{"compound": "Nb3Mo3AgAl", "space_group": "R3", "method": "MACE-MPA-0 (machine-learned potential)", "polycrystalline shear modulus in the Voigt-Reuss-Hill approximation [GPa]": 67.24, "Hill Young's modulus EH [GPa]": 177.9, "elastic constant C11 [GPa]": 259.0, "elastic constant C12 [GPa]": 124.2, "elastic constant C13 [GPa]": 129.5, "elastic constant C33 [GPa]": 223.0}
{"compound": "CaGa2Te4", "space_group": "P-42m, no. 111", "method": "PET-OMat-S (machine-learned potential)", "polycrystalline shear modulus in the Voigt-Reuss-Hill approximation [GPa]": 3.64, "Hill Young's modulus EH [GPa]": 10.40, "elastic constant C11 [GPa]": 33.39, "elastic constant C12 [GPa]": 28.47, "elastic constant C13 [GPa]": 16.31, "elastic constant C33 [GPa]": 29.60}
{"compound": "TaW2Nb", "space_group": "F-43m, no. 216", "method": "PET-OMAD-S (machine-learned potential)", "polycrystalline shear modulus in the Voigt-Reuss-Hill approximation [GPa]": 67.29, "Hill Young's modulus EH [GPa]": 183.6, "elastic constant C11 [GPa]": 318.7, "elastic constant C12 [GPa]": 179.3, "elastic constant C44 [GPa]": 65.73, "ν (Hill average)": 0.364}
{"compound": "Mg4NbBiN6", "space_group": "Cm, no. 8", "method": "PET-OMat-S+D3(BJ) (machine-learned potential)", "polycrystalline shear modulus in the Voigt-Reuss-Hill approximation [GPa]": 51.79, "Hill Young's modulus EH [GPa]": 135.1, "ν (Hill average)": 0.305, "polycrystalline longitudinal elastic wave velocity vl [km/s]": 6.175, "S-wave velocity of the polycrystalline material [km/s]": 3.273, "Debye temperature ΘD from the average sound velocity [K]": 453.7}